transition-state theory on r2SCAN+rVV10 (no better than guessing on published processes) run on bare W(110) versus amorphous Si3N4 with 4.3 NH2 and 4.3 NH per nm², initial uptake of HfI4 after the inhibitor trimethoxy(propyl)silane (100 Pa; a layer with a one-molecule gap in each cell wherever it stays), precursor at 10 Pa (remark: this method missed its lab check on sticking probabilities; first steps on ideal surfaces, not a film's selectivity; one patch of a glass that a learned potential made; the slab has a lower form; this approach missed its lab check on selectivity) finished: log10 of the W(110)/Si3N4 uptake rate ratio at 150 °C = 0.0